Within r²SCAN, a Zn atom (bonded to 4 O; 3.73 Å from the defect) at an O vacancy (charge +2; the missing O was bonded to 2 Ga and 1 Zn; nearest metals Zn at 2.6 Å, Zn at 3.0 Å, Ga at 3.1 Å, Ga at 3.2 Å and Ga at 3.6 Å) in amorphous Ga-Zn oxide (Ga:Zn = 2:1) (remark: not checked against measurements; a learned potential made the glass; without the cell's charged background, about 0.2 eV higher per unit of positive charge; with the core hole its sign may differ) is found to have a Zn 1s binding energy shift in the initial-state approximation, relative to the Zn mean in the pristine film of 0.55 eV and a Zn 1s binding energy shift in the initial-state approximation, relative to the same atom without the defect of 0.16 eV. Within r²SCAN, a Zn atom (bonded to 3 O and 1 H; to 4 O without the defect; 2.00 Å from the defect) at an O vacancy holding two H (charge +2; as one H on metal and a hydroxyl; the missing O was bonded to 2 In and 2 Zn; nearest metals In at 1.9 Å, Zn at 2.1 Å, Zn at 2.2 Å, Ga at 3.1 Å and In at 3.2 Å) in amorphous In-Ga-Zn-O (In:Ga:Zn = 1:1:4) (remark: not checked against measurements; a learned potential made the glass; without the cell's charged background, about 0.2 eV higher per unit of positive charge; with the core hole its sign may differ) is found to have a Zn 1s binding energy shift in the initial-state approximation, relative to the Zn mean in the pristine film of 0.88 eV and a Zn 1s binding energy shift in the initial-state approximation, relative to the same atom without the defect of 0.91 eV. A Zn atom (bonded to 3 O and 1 H; to 4 O without the defect; 1.73 Å from the defect) at an O vacancy holding two H (charge +2; as one H on metal and a hydroxyl; the missing O was bonded to 1 Ga and 3 Zn; nearest metals Ga at 1.7 Å, Zn at 2.1 Å, Zn at 2.1 Å, Zn at 2.3 Å and Zn at 3.4 Å) in amorphous GaZnO_x (Ga/Zn = 1/5) was studied in r²SCAN (remark: not checked against measurements; a learned potential made the glass; without the cell's charged background, about 0.2 eV higher per unit of positive charge; with the core hole its sign may differ), where its Zn 1s binding energy shift in the initial-state approximation, relative to the Zn mean in the pristine film equals 0.62 eV and its Zn 1s binding energy shift in the initial-state approximation, relative to the same atom without the defect equals 0.74 eV. A Zn atom (bonded to 4 O; 2.92 Å from the defect) at an O vacancy with one H 3.2 Å away (charge -1; as H on metal; the missing O was bonded to 4 Zn; the metals nearest to the vacant site are Zn at 1.5 Å, Zn at 1.6 Å, Zn at 2.0 Å, Zn at 2.7 Å and Zn at 3.2 Å) in amorphous In-Zn oxide (In:Zn = 1:3) was studied in r²SCAN (remark: not checked against measurements; a learned potential made the glass; it may ionize in a larger cell; metals trap two of the electrons, and in HSE06 such forms are almost never as stable as charge +1; without the cell's charged background, about 0.2 eV higher per unit of positive charge; with the core hole its sign may differ), where its Zn 1s binding energy shift in the initial-state approximation, relative to the Zn mean in the pristine film equals -0.50 eV and its Zn 1s binding energy shift in the initial-state approximation, relative to the same atom without the defect equals -0.12 eV. A Zn atom (bonded to 4 O; 2.57 Å from the defect) at interstitial H (charge -1; as a hydroxyl; nearest metals Ga at 2.2 Å, Zn at 2.4 Å, Zn at 2.5 Å, Ga at 2.5 Å and Zn at 2.6 Å) in amorphous In-Ga-Zn-O (In:Ga:Zn = 1:2:1) was studied in r²SCAN (remark: not checked against measurements; a learned potential made the glass; metals trap two of the electrons, and in HSE06 such forms are almost never as stable as charge +1; includes a lasting rearrangement of the glass; without the cell's charged background, about 0.2 eV higher per unit of positive charge; with the core hole its sign may differ), where its Zn 1s binding energy shift in the initial-state approximation, relative to the Zn mean in the pristine film equals -0.31 eV and its Zn 1s binding energy shift in the initial-state approximation, relative to the same atom without the defect equals -0.27 eV. A Zn atom (bonded to 4 O; 3.03 Å from the defect) at an O vacancy holding one H (charge -1; as H on metal; the missing O was bonded to 1 In, 1 Ga and 2 Zn; nearest metals Ga at 1.5 Å, Zn at 1.9 Å, In at 2.0 Å, Zn at 2.7 Å and Zn at 2.8 Å) in amorphous In-Ga-Zn oxide (In:Ga:Zn = 5:1:6) was studied in r²SCAN (remark: not checked against measurements; a learned potential made the glass; it may ionize in a larger cell; metals trap two of the electrons, and in HSE06 such forms are almost never as stable as charge +1; without the cell's charged background, about 0.2 eV higher per unit of positive charge; with the core hole its sign may differ), where its Zn 1s binding energy shift in the initial-state approximation, relative to the Zn mean in the pristine film equals -0.28 eV and its Zn 1s binding energy shift in the initial-state approximation, relative to the same atom without the defect equals 0.12 eV. Within r²SCAN, a Zn atom (bonded to 5 O; 3.72 Å from the defect) at an O vacancy (charge 0; the missing O was bonded to 2 In and 1 Zn; nearest metals In at 1.8 Å, Zn at 2.0 Å, In at 2.1 Å, In at 3.5 Å and Ga at 3.5 Å) in amorphous In-Ga-Zn-O (In:Ga:Zn = 4:2:3) (remark: not checked against measurements; a learned potential made the glass; with the core hole its sign may differ) is found to have a Zn 1s binding energy shift in the initial-state approximation, relative to the Zn mean in the pristine film of -0.09 eV and a Zn 1s binding energy shift in the initial-state approximation, relative to the same atom without the defect of 0.01 eV. A Zn atom (bonded to 5 O; to 4 O without the defect; 2.94 Å from the defect) at interstitial H (charge +1; as a hydroxyl; nearest metals Zn at 2.4 Å, In at 2.7 Å, In at 2.8 Å, Zn at 2.9 Å and Ga at 3.2 Å) in amorphous In-Ga-Zn-O (In:Ga:Zn = 1:4:1) was studied in r²SCAN (remark: not checked against measurements; a learned potential made the glass; without the cell's charged background, about 0.2 eV higher per unit of positive charge; with the core hole its sign may differ), where its Zn 1s binding energy shift in the initial-state approximation, relative to the Zn mean in the pristine film equals 0.44 eV and its Zn 1s binding energy shift in the initial-state approximation, relative to the same atom without the defect equals 0.20 eV. A Zn atom (bonded to 4 O; 2.62 Å from the defect) at an O vacancy holding one H (charge +1; as H on metal; the missing O was bonded to 1 In and 2 Zn; nearest metals Zn at 1.8 Å, In at 2.0 Å, Zn at 2.6 Å, Zn at 3.4 Å and Zn at 3.4 Å) in amorphous In-Ga-Zn-O (In:Ga:Zn = 2:1:3) was studied in r²SCAN (remark: not checked against measurements; a learned potential made the glass; without the cell's charged background, about 0.2 eV higher per unit of positive charge; with the core hole its sign may differ), where its Zn 1s binding energy shift in the initial-state approximation, relative to the Zn mean in the pristine film equals 0.79 eV and its Zn 1s binding energy shift in the initial-state approximation, relative to the same atom without the defect equals 0.68 eV. Within r²SCAN, a Zn atom (bonded to 4 O; 2.61 Å from the defect) at interstitial H (charge +1; as a hydroxyl; nearest metals In at 2.5 Å, Ga at 2.6 Å, Zn at 2.6 Å, In at 2.6 Å and In at 2.7 Å) in amorphous In-Ga-Zn-O (In:Ga:Zn = 3:1:1) (remark: not checked against measurements; a learned potential made the glass; without the cell's charged background, about 0.2 eV higher per unit of positive charge; with the core hole its sign may differ) is found to have a Zn 1s binding energy shift in the initial-state approximation, relative to the Zn mean in the pristine film of -0.30 eV and a Zn 1s binding energy shift in the initial-state approximation, relative to the same atom without the defect of 0.20 eV. A Zn atom (bonded to 4 O; 3.92 Å from the defect) at an O vacancy (charge 0; the missing O was bonded to 2 In, 1 Ga and 1 Zn; nearest metals Zn at 1.4 Å, In at 1.8 Å, In at 2.3 Å, Ga at 2.7 Å and Ga at 3.8 Å) in amorphous In-Ga-Zn oxide (In:Ga:Zn = 2:3:1) was studied in r²SCAN (remark: not checked against measurements; a learned potential made the glass; with the core hole its sign may differ), where its Zn 1s binding energy shift in the initial-state approximation, relative to the Zn mean in the pristine film equals -0.02 eV and its Zn 1s binding energy shift in the initial-state approximation, relative to the same atom without the defect equals -0.28 eV. A Zn atom (bonded to 5 O; 2.45 Å from the defect) at interstitial H (charge +1; as a hydroxyl; nearest metals Zn at 2.4 Å, Zn at 2.5 Å, Zn at 2.6 Å, In at 2.7 Å and Zn at 3.0 Å) in amorphous InZnO_x (In/Zn = 1/2) was studied in r²SCAN (remark: not checked against measurements; a learned potential made the glass; without the cell's charged background, about 0.2 eV higher per unit of positive charge; with the core hole its sign may differ), where its Zn 1s binding energy shift in the initial-state approximation, relative to the Zn mean in the pristine film equals -0.06 eV and its Zn 1s binding energy shift in the initial-state approximation, relative to the same atom without the defect equals 0.05 eV. A Zn atom (bonded to 4 O; 3.17 Å from the defect) at interstitial H (charge -1; as H on metal; nearest metals Zn at 1.8 Å, In at 1.8 Å, Zn at 3.2 Å, Ga at 3.4 Å and Ga at 3.7 Å) in amorphous In-Ga-Zn oxide (In:Ga:Zn = 4:1:1) was studied in r²SCAN (remark: not checked against measurements; a learned potential made the glass; usually not the lowest form at this charge; includes a lasting rearrangement of the glass; without the cell's charged background, about 0.2 eV higher per unit of positive charge; with the core hole its sign may differ), where its Zn 1s binding energy shift in the initial-state approximation, relative to the Zn mean in the pristine film equals -0.02 eV and its Zn 1s binding energy shift in the initial-state approximation, relative to the same atom without the defect equals 0.18 eV. Within r²SCAN, a Zn atom (neighbours O at 1.91, 1.96 and 2.11 Å; H at 1.56 Å; nearest metal Ga at 2.88 Å; 1.56 Å from the defect) at an O vacancy holding one H (charge -1; as H on metal; the missing O was bonded to 1 In, 1 Ga and 1 Zn; nearest metals Ga at 1.6 Å, In at 1.9 Å, Zn at 1.9 Å, Ga at 3.2 Å and In at 3.5 Å) in InGaZnO4 (amorphous, quench rate = 3 K/ps) (remark: not checked against measurements; a learned potential made the glass; metals trap two of the electrons, and in HSE06 such forms are almost never as stable as charge +1; includes a lasting rearrangement of the glass; without the cell's charged background, about 0.2 eV higher per unit of positive charge; with the core hole its sign may differ) is found to have a Zn 1s binding energy shift in the initial-state approximation, relative to the Zn mean in the pristine film of 0.54 eV and a Zn 1s binding energy shift in the initial-state approximation, relative to the same atom without the defect of 0.46 eV. Within r²SCAN, a Zn atom (bonded to 4 O; 2.50 Å from the defect) at interstitial H (charge -1; as a hydroxyl; nearest metals In at 2.2 Å, Zn at 2.3 Å, Zn at 2.3 Å, Zn at 2.5 Å and Zn at 2.8 Å) in amorphous InZnO_x (In/Zn = 1/1) (remark: not checked against measurements; a learned potential made the glass; it may ionize in a larger cell; metals trap two of the electrons, and in HSE06 such forms are almost never as stable as charge +1; without the cell's charged background, about 0.2 eV higher per unit of positive charge; with the core hole its sign may differ) is found to have a Zn 1s binding energy shift in the initial-state approximation, relative to the Zn mean in the pristine film of 0.29 eV and a Zn 1s binding energy shift in the initial-state approximation, relative to the same atom without the defect of 0.00 eV. Within r²SCAN, a Zn atom (neighbours O at 1.90, 2.01 and 2.03 Å; H at 1.57 Å; nearest metal Zn at 2.79 Å; 1.57 Å from the defect) at an O vacancy with one H 3.2 Å away (charge -1; as H on metal; the missing O was bonded to 1 In, 1 Ga and 2 Zn; the metals nearest to the vacant site are Ga at 1.5 Å, In at 1.9 Å, Zn at 2.2 Å, In at 3.0 Å and In at 3.6 Å) in amorphous In-Ga-Zn-O (In:Ga:Zn = 2:1:2) (remark: not checked against measurements; a learned potential made the glass; metals trap two of the electrons, and in HSE06 such forms are almost never as stable as charge +1; without the cell's charged background, about 0.2 eV higher per unit of positive charge; with the core hole its sign may differ) is found to have a Zn 1s binding energy shift in the initial-state approximation, relative to the Zn mean in the pristine film of 0.62 eV and a Zn 1s binding energy shift in the initial-state approximation, relative to the same atom without the defect of 0.43 eV. A Zn atom (bonded to 4 O; to 5 O without the defect; 3.89 Å from the defect) at an O vacancy (charge +2; the missing O was bonded to 1 Ga and 3 Zn; nearest metals Ga at 2.1 Å, Zn at 2.3 Å, Zn at 2.4 Å, Zn at 2.5 Å and Zn at 3.2 Å) in amorphous GaZnO_x (Ga/Zn = 1/2) was studied in r²SCAN (remark: not checked against measurements; a learned potential made the glass; without the cell's charged background, about 0.2 eV higher per unit of positive charge; with the core hole its sign may differ), where its Zn 1s binding energy shift in the initial-state approximation, relative to the Zn mean in the pristine film equals 0.11 eV and its Zn 1s binding energy shift in the initial-state approximation, relative to the same atom without the defect equals 0.59 eV. A Zn atom (bonded to 4 O; 3.56 Å from the defect) at an O vacancy holding one H (charge -1; as H on metal; the missing O was bonded to 2 In and 1 Ga; nearest metals Ga at 1.7 Å, In at 1.8 Å, In at 2.2 Å, Ga at 3.1 Å and Ga at 3.4 Å) in amorphous In-Ga-Zn-O (In:Ga:Zn = 3:2:1) was studied in r²SCAN (remark: not checked against measurements; a learned potential made the glass; it may ionize in a larger cell; metals trap two of the electrons, and in HSE06 such forms are almost never as stable as charge +1; without the cell's charged background, about 0.2 eV higher per unit of positive charge; with the core hole its sign may differ), where its Zn 1s binding energy shift in the initial-state approximation, relative to the Zn mean in the pristine film equals 0.02 eV and its Zn 1s binding energy shift in the initial-state approximation, relative to the same atom without the defect equals -0.13 eV. Within r²SCAN, a Zn atom (with a share of the trapped electrons; neighbours O at 1.95, 1.98 and 2.13 Å; nearest metal Zn at 2.42 Å; 4.72 Å from the defect) at interstitial H (charge -1; as a hydroxyl; nearest metals Zn at 2.6 Å, Zn at 2.7 Å, Zn at 2.9 Å, Ga at 3.0 Å and In at 3.2 Å) in amorphous In-Ga-Zn oxide (In:Ga:Zn = 1:3:6) (remark: not checked against measurements; a learned potential made the glass; it may ionize in a larger cell; metals trap two of the electrons, and in HSE06 such forms are almost never as stable as charge +1; without the cell's charged background, about 0.2 eV higher per unit of positive charge; with the core hole its sign may differ) is found to have a Zn 1s binding energy shift in the initial-state approximation, relative to the Zn mean in the pristine film of 0.16 eV and a Zn 1s binding energy shift in the initial-state approximation, relative to the same atom without the defect of 0.26 eV. Within r²SCAN, a Zn atom (bonded to 4 O; 2.51 Å from the defect) at interstitial H (charge +1; as a hydroxyl; nearest metals Zn at 2.5 Å, In at 2.5 Å, In at 2.8 Å, In at 2.9 Å and Ga at 2.9 Å) in amorphous In-Ga-Zn oxide (In:Ga:Zn = 3:1:2) (remark: not checked against measurements; a learned potential made the glass; without the cell's charged background, about 0.2 eV higher per unit of positive charge; with the core hole its sign may differ) is found to have a Zn 1s binding energy shift in the initial-state approximation, relative to the Zn mean in the pristine film of 0.05 eV and a Zn 1s binding energy shift in the initial-state approximation, relative to the same atom without the defect of 0.16 eV. Within r²SCAN, a Zn atom (bonded to 4 O; 3.80 Å from the defect) at an O vacancy holding one H (charge -1; as H on metal; the missing O was bonded to 4 In; nearest metals In at 2.0 Å, In at 2.2 Å, In at 2.3 Å, In at 2.6 Å and Zn at 3.5 Å) in amorphous InZnO_x (In/Zn = 2/1) (remark: not checked against measurements; a learned potential made the glass; it may ionize in a larger cell; metals trap two of the electrons, and in HSE06 such forms are almost never as stable as charge +1; without the cell's charged background, about 0.2 eV higher per unit of positive charge; with the core hole its sign may differ) is found to have a Zn 1s binding energy shift in the initial-state approximation, relative to the Zn mean in the pristine film of -0.35 eV and a Zn 1s binding energy shift in the initial-state approximation, relative to the same atom without the defect of -0.15 eV. Within r²SCAN, a Zn atom (bonded to 4 O; 3.57 Å from the defect) at an O vacancy holding one H (charge -1; as H on metal; the missing O was bonded to 2 In and 1 Zn; nearest metals In at 1.7 Å, Zn at 1.8 Å, In at 2.6 Å, Zn at 2.8 Å and In at 3.0 Å) in amorphous InZnO_x (In/Zn = 1/5) (remark: not checked against measurements; a learned potential made the glass; it may ionize in a larger cell; metals trap two of the electrons, and in HSE06 such forms are almost never as stable as charge +1; without the cell's charged background, about 0.2 eV higher per unit of positive charge; with the core hole its sign may differ) is found to have a Zn 1s binding energy shift in the initial-state approximation, relative to the Zn mean in the pristine film of -0.12 eV and a Zn 1s binding energy shift in the initial-state approximation, relative to the same atom without the defect of -0.04 eV. A Zn atom (bonded to 4 O; 3.73 Å from the defect) at an O vacancy with one H 3.9 Å away (charge -1; as H on metal; the missing O was bonded to 2 Ga and 1 Zn; the metals nearest to the vacant site are Zn at 1.2 Å, Ga at 1.8 Å, Ga at 2.2 Å, Zn at 3.1 Å and Zn at 3.6 Å) in amorphous In-Ga-Zn-O (In:Ga:Zn = 1:3:2) was studied in r²SCAN (remark: not checked against measurements; a learned potential made the glass; metals trap two of the electrons, and in HSE06 such forms are almost never as stable as charge +1; includes a lasting rearrangement of the glass; without the cell's charged background, about 0.2 eV higher per unit of positive charge; with the core hole its sign may differ), where its Zn 1s binding energy shift in the initial-state approximation, relative to the Zn mean in the pristine film equals 0.20 eV and its Zn 1s binding energy shift in the initial-state approximation, relative to the same atom without the defect equals 0.26 eV. A Zn atom (neighbours O at 2.01, 2.03, 2.06, 2.15 and 2.38 Å; nearest metal Zn at 2.98 Å) in amorphous Ga-Zn oxide (Ga:Zn = 5:1) (defect-free, quenched sample 6) was studied in r²SCAN (remark: not checked against measurements; a learned potential made the glass), where its Zn 1s binding energy shift in the initial-state approximation, relative to the Zn mean in the pristine film equals -0.01 eV. Within r²SCAN, a Zn atom (bonded to 4 O; to 5 O without the defect; 3.29 Å from the defect) at interstitial H (charge -1; as H on metal; nearest metals In at 1.8 Å, Zn at 1.9 Å, In at 2.8 Å, Zn at 2.9 Å and In at 2.9 Å) in amorphous In-Zn oxide (In:Zn = 5:1) (remark: not checked against measurements; a learned potential made the glass; usually not the lowest form at this charge; without the cell's charged background, about 0.2 eV higher per unit of positive charge; with the core hole its sign may differ) is found to have a Zn 1s binding energy shift in the initial-state approximation, relative to the Zn mean in the pristine film of 0.01 eV and a Zn 1s binding energy shift in the initial-state approximation, relative to the same atom without the defect of -0.07 eV. Within r²SCAN, a Zn atom (neighbours O at 1.91, 1.98, 2.00 and 2.10 Å; nearest metal In at 3.00 Å) in amorphous In-Ga-Zn-O (In:Ga:Zn = 10:1:1) (defect-free, quenched sample 7) (remark: not checked against measurements; a learned potential made the glass) is found to have a Zn 1s binding energy shift in the initial-state approximation, relative to the Zn mean in the pristine film of 0.04 eV.